* Ir6 Mn1 Ti5 in P2/m, monoclinic: HSEsol (remark: not the ground state) average DOS within approximately ±0.4 eV of the Fermi level 0.397 states/eV per atom, spin polarisation in the vicinity of the Fermi level -11.86 %, maximum local spin moment 4.259 μ_B
* Mg1 Rh4 Sr1 in F-43m, cubic, neutral rhodium vacancy, 24-site supercell: HSE03 average DOS within approximately ±0.4 eV of the Fermi level 0.606 states/eV per atom
* Ge1 P4 Pd2 Si5 in P1, triclinic: PBEsol E_mix (ref. PdSi3P2 and PdGe3P2, both P1) 11.57 meV/atom
* CrB-type titanium monoboride (100) surface, 9.8 Å thick: PBEsol surface energy per unit area 3.5 J/m^2
* Al3 Ru1 (001) surface in P4_2/mnm, tetragonal, 9.8 Å thick: TPSS computed bandgap energy 0.0 eV
* Hf2 Mg2 Pt3 (10-11) surface in R-3m, rhombohedral, 11.7 Å thick: PBEsol surface energy per unit area 1.9 J/m^2
* Pb7 S3 Se3 Te1 in P1, triclinic: HSE06 a 4.338 Å, unit cell dimension b 9.698 Å, cell length c 10.62 Å
* HfTiPt3Ni3 in Fmmm: WC computed bandgap energy 0.0 eV
* Au2 F8 Sn1 in P-1, triclinic, 2D sheet, number of layers: 1: HISS computed bandgap energy 4.1 eV
* In1 N1 Y2 (001) surface in Cmcm, orthorhombic, 12.0 Å thick: HISS E_vac − EF 3.0 eV
* In1 Mg3 Pd3 in R-3m, rhombohedral, gold dopant on a palladium site, 1/12 substitution: vdW-DF3-opt1 average DOS within approximately ±0.4 eV of the Fermi level 0.366 states/eV per atom
* Ge2 Mg3 (100) surface in P4_32_12, tetragonal, 5.3 Å thick: TM E_vac − EF 3.8 eV
* Ni1 Si5 Zr6 in Amm2, orthorhombic, middle pair: LDA (remark: doubtful: it includes the strain energy of another functional's geometry) defect pairing energy (negative when pairing is favourable) 0.387 eV
* thorium(IV) carbide (ThC), (001) slab, ≈8 Å thick, Th → Nb substitution at the outermost Th sites: PBEsol E_vac − EF 4.4 eV
* Cu1 Mg3 Sr1 (110) surface in P2_1/m, monoclinic, 8.1 Å thick: PBEsol E_vac − EF 3.1 eV
* Au5 Cu1 Sn6 (11-20) surface in P-31m, trigonal, 7.4 Å thick: PBEsol (remark: doubtful) average DOS within approximately ±0.2 eV of the Fermi level 0.539 states/eV per atom